DFT results

monoclinic (P21/c) HfO2 with N on 1.56% of the anion sites and F on 1.56% of the anion sites (no external stress, supercell composition Hf32O62NF) was studied in r2SCAN+rVV10 (remark: not checked against measurements), where its bulk modulus K (VRH) equals 199 GPa and its Hill-averaged shear modulus equals 104 GPa.
the gas-phase abstraction InCl3 + H → InCl2 + HCl was studied in PBE0-D3(BJ)//ωB97X-D3(BJ), where its ΔHr(T = 298 K) equals -72.4 kJ/mol.
Within ωB97M-V/SMD//B3LYP-D4, the third transition state in the aqueous cleavage of the Si-Si bond of SiH2(OH)-SiH(SiH3)2 (a cluster model of silicon) by HF (3 further explicit waters, etchant at 1 mol/L, associative path; at this point: 3 H transfers) is found to have an intrinsic atomic orbital partial charge on the central silicon atom of 1.43 e and an IAO-derived partial atomic charge on the Si being displaced of -0.27 e.
Within HSE06 on r2SCAN+rVV10 geometries, monolayer PtS2 on a polar monolayer of α-In2Se3 (2×2 on √3×√3 cells, rotated by 30°, the polar layer strained to fit, the polar layer's dipole away from PtS2, which lies on its sixfold side) (remark: not checked against measurements) is found to have a computed Eg of 1.39 eV.
Within HSE06 on r2SCAN geometries, an O atom (neighbours Ga at 1.86 Å (which has 3 O), Zn at 1.89 Å (4 O), In at 2.11 Å (5 O); 2.93 Å from the defect) at an O vacancy (charge +1; the missing O was bonded to 1 Ga and 3 Zn; nearest metals Ga at 1.7 Å, Zn at 2.1 Å, Zn at 2.4 Å, Zn at 2.7 Å and Zn at 3.3 Å) in amorphous In-Ga-Zn oxide (In:Ga:Zn = 1:3:6) (remark: not checked against measurements; a learned potential made the glass; this form is never the stable one in HSE06) is found to have a ¹⁷O a_iso of -70.7 MHz, an oxygen-17 principal hyperfine parameter A of smallest magnitude of -62.8 MHz, an intermediate-magnitude principal value of the ¹⁷O hyperfine tensor of -63.4 MHz and a largest-magnitude principal value of the ¹⁷O hyperfine tensor of -85.8 MHz.
Within DFT (PBEsol), the polar Pca2₁ phase of Hf0.5Zr0.5O2 with 6.25 cat.% Al and compensating vacancies on 1.56% of O sites (in-plane lattice fixed to the polar phase's (111) plane at +1% biaxial strain, most stable orientation of this phase, one Hf15Zr15Al2O63 special quasirandom structure) (remark: not checked against measurements) is found to have a smallest pseudocubic lattice constant of 5.027 Å, a median of the three pseudocubic lattice parameters of 5.052 Å and a long-axis lattice parameter of the pseudocubic cell of 5.258 Å.
Within ωB97M-V//ωB97X-D3(BJ), the gas-phase dissociation Ge(allyl)Cl3⁺ → Ge(allyl)Cl2 + Cl⁺ (remark: not checked against measurements) is found to have a dissociation energy at 0 K of 7.68 eV.
an isolated neutral Be–Tc atom pair (lowest electronic state found, head-on collision, vs. center-of-mass energy) was studied in scalar-relativistic Hartree-Fock (remark: not checked against measurements), where its minimum interatomic separation R_min in a collision at 1 eV equals 1.967 Å, its minimum interatomic separation R_min in a collision at 3 eV equals 1.637 Å, its minimum interatomic separation R_min in a collision at 10 eV equals 1.284 Å, its minimum interatomic separation R_min in a collision at 30 eV equals 1.025 Å, its minimum interatomic separation R_min in a collision at 100 eV equals 0.766 Å and its minimum interatomic separation R_min in a collision at 300 eV equals 0.546 Å.